DFT results

[GGA-PBEsol] TiMnFePt (Pmmm): ΔE_f = -0.4 eV/atom
[GGA-PBEsol] tetragonal CuZnO2 (I4_1/amd) (remark: doubtful): ΔE_f = -0.9 eV/atom
[PBEsol+D3(BJ)] monoclinic ordered GaSe0.75S0.25 (Cm), Cm order with 44% unlike pairs (remark: doubtful: it includes the strain energy of another functional's geometry): ΔE_f = -0.6 eV/atom
[r²SCAN] PbSn5Se6 (C2/m): ΔE_f = -0.5 eV/atom
[MACE-MPA-0 (machine-learned potential)] rhombohedral Cd6MnTe7 (R3m): ΔE_f = -0.4 eV/atom
[r²SCAN] tetragonal In3AlAs2Sb2 (P-4m2): ΔE_f = -0.3 eV/atom
[MACE-MPA-0 (machine-learned potential)] orthorhombic SrAuAl (Pnma): ΔE_f = -0.6 eV/atom
[GGA-PBEsol] FePd4In5 (P4/mmm): ΔE_f = -0.4 eV/atom
[PET-MAD-S 1.6 (machine-learned potential)] rhombohedral LiAg2PCl6 (R3): ΔE_f = -0.9 eV/atom
[vdW-DF3-opt1] LaV2Si2C (P4/mmm): ΔE_f = -0.6 eV/atom
[r2SCAN-L] monoclinic HfZrSe2Te2 (Cm) (remark: doubtful: it includes the strain energy of another functional's geometry): ΔE_f = -1.2 eV/atom
[GGA-PBEsol] rhombohedral Ca2Cu3Ga (R-3m): ΔE_f = -0.2 eV/atom
[r2SCAN+D3(BJ)] tetragonal MgGeO3 (P4mm): ΔE_f = -2.1 eV/atom [measured: MgGeO3 (phase not stated): formation enthalpy = -1208.3 kJ/mol (298 K)]
[r²SCAN] Ni2CuSn2 (P3m1): ΔE_f = -0.1 eV/atom
[HSE] tetragonal CoPtMn2 (I-4m2) (remark: doubtful: it includes the strain energy of another functional's geometry): ΔE_f = -0.3 eV/atom
[MS-PBEl] monoclinic ordered Ta0.5Nb0.5S2 (Cm) (remark: doubtful: it includes the strain energy of another functional's geometry): ΔE_f = -1.0 eV/atom